Compound	Symmetry	Case	Theory	Remark	Result	experiment
Zn7S4Se3	Cm	neutral S interstitial, 28-atom cell, from the pure elements	DFT (r2SCAN)	-	formation energy 2.1 eV	-
Sc2Ga3AlN6	Cmmm	(010) surface, 19.2 Å film	DFT (LDA)	doubtful: it includes the strain energy of another functional's geometry	surface energy 1.1 J/m2	-
TiMo3Ge7Si	Pm	-	DFT (r2SCAN)	-	lattice constant a 6.356 Å; lattice constant b 3.431 Å; lattice constant c 8.646 Å	-
orthorhombic CdZn2Te3	No. 36	-	bond-order (force field)	without LO-TO splitting	highest zone-center phonon frequency 240 cm-1	-
cubic Ti6Rh7Al16	No. 225	nickel substituting for rhodium (NiRh) (site 1 of 2), 1 out of 7	vdW-DF-cx	doubtful: it includes the strain energy of another functional's geometry	substitution energy 0.5 eV	-
Sc4Ir3Ni	I4/mmm	Fe substituting for Ir (site 1 of 2), 1 in 12	hybrid DFT (HSE06)	-	density of states within about 0.4 eV of the Fermi level 0.306 states/eV per atom	-
tetragonal Nb2Pd9Bi	No. 123	neutral palladium-on-niobium antisite defect (PdNb), 24-atom supercell	HSEsol	-	density of states within about 0.4 eV of the Fermi level 0.350 states/eV per atom	-
hexagonal thorium disilicide	No. 191	(10-11) face, 10.7 Å thick film	HISS	-	calculated band gap 0.0 eV	bulk ThSi2 (β, P6/mmm): band gap 0 eV (a metal, no gap)
trigonal indium antimonide	No. 156	manganese substituting for indium (MnIn), 1 out of 18	DFT (LDA)	doubtful: the moment doesn't fit the electron count, so bands are partly filled on this k-mesh	net spin moment of the cell 4.33 μB; largest spin moment on one atom 4.060 μB	-
beta-arsenic telluride	No. 166	two-dimensional crystal, 2-layer	DFT (LDA)	-	calculated smallest direct gap 0.509 eV	bulk As2Te3 (C2/m): band gap 1.0 eV (298 K)
trigonal Mg2MnI6	No. 162	-	rVV10	doubtful	hole mass (harmonic mean over directions) 0.795 m_e	-
L12 TaRh3	Pm-3m	(111) surface, 4.4 Å film	DFT (r2SCAN)	-	density of states within about 0.2 eV of the Fermi level 1.010 states/eV per atom	-
monoclinic Sc5In3N8	No. 10	neutral nitrogen vacancy (VN) (site 2 of 4), 32-atom cell, chemical potentials of the pure elements	DFT (r2SCAN)	-	formation energy 3.0 eV	-
monoclinic In3GaAl3P7	No. 8	-	hybrid DFT (HSE06)	-	calculated widest gap near the Fermi level 1.844 eV; calculated gap between filled and empty levels 1.844 eV	-
Y6GaTe5	C2/m	neutral Y vacancy (site 2 of 2), 36-atom cell	hybrid DFT (HSE06)	-	density of states within about 0.4 eV of the Fermi level 0.321 states/eV per atom	-
tetragonal Cs2TeCl4I2	No. 139	(101) face, 18.8 Å thick film	r2SCAN+D3(BJ)-ATM	-	electron affinity 3.8 eV	-